We ran HSE06@PBE on a nanosheet of Bi2Te3 and found that its calculated largest energy gap near the Fermi level is 1.456 eV and its calculated occupied-unoccupied gap is 1.456 eV.
We ran MACE-MPA-0 (machine-learned potential) on MgZnSi2O6 (C2/c) and found that its mean atomic volume is 11.5 A^3/atom.